{"compound": "GaInO4Zn", "space_group": "P2/m, No. 10", "system": "Zn–Ga complex (ZnGa–GaZn), Ga and Zn ordered in rows, charge +1, spin 1/2, about C1 symmetry, nucleus: In with 6 O at 2.15 to 2.21 Å, 4.68 Å from the atom with the most spin", "method": "DD-PBE0 on HSE06 geometries", "remark": "the isotropic part lacks core polarization", "isotropic hyperfine coupling constant a_iso for ¹¹⁵In [MHz]": -12.5, "anisotropic ¹¹⁵In hyperfine interaction constant b (A∥ = a + 2b) [MHz]": 0.41}
{"compound": "bixbyite In2O3", "system": "F–F complex (F_i–F_i), charge -1, spin 1/2, about C1 symmetry, nucleus: In with 6 O at 2.11 to 2.24 Å, 4.64 Å from the atom with the most spin", "method": "DD-PBE0 on HSE06 geometries", "remark": "the isotropic part lacks core polarization", "isotropic hyperfine coupling constant a_iso for ¹¹⁵In [MHz]": -15.7, "anisotropic ¹¹⁵In hyperfine interaction constant b (A∥ = a + 2b) [MHz]": 1.14}